First-principles data

trigonal Y3ScO6 [P3m1] by HSE06 => theoretical E_g 5.37 eV
InGa3Al2As6 [C2] by HSE06@PBE => theoretical E_g 1.18 eV
AlBN2, two-dimensional (2D) nanosheet by HSE06@PBE => theoretical E_g 4.60 eV
orthorhombic VCoSi [Amm2] by GGA-PBE => theoretical E_g 0.00 eV
SnMoS2Se2, two-dimensional (2D) nanosheet by GGA-PBE => theoretical E_g 0.00 eV
trigonal InAlN2 [P3m1], at the lattice parameters of GaAlN2 by GGA-PBE => theoretical E_g 0.96 eV [measured: Al0.5In0.5N (alloy, wurtzite, P63mc): optical gap 2.56 eV (film, sputtered on sapphire, degenerate n-type 10^20-10^21 cm-3, Burstein-Moss shifted)]
Sn3SiC4 [Amm2], Ima2 order by vdW-DF-cx => theoretical E_g 0.86 eV
trigonal TaSi2C3 [P3m1] by TPSS => theoretical E_g 0.00 eV
orthorhombic YAgTi2O6 [Pmn2_1] by HSE06 => theoretical E_g 2.91 eV
monoclinic aluminum orthoniobate, -4.5% biaxial strain in (001), no Poisson relaxation by r2SCAN+rVV10 => theoretical E_g 4.17 eV
trigonal Cd2SSe [P3m1] by PBE0@PBE => theoretical E_g 2.22 eV
monoclinic CoCu2Ag3In6 [P2/m] by GGA-PBEsol => theoretical E_g 0.00 eV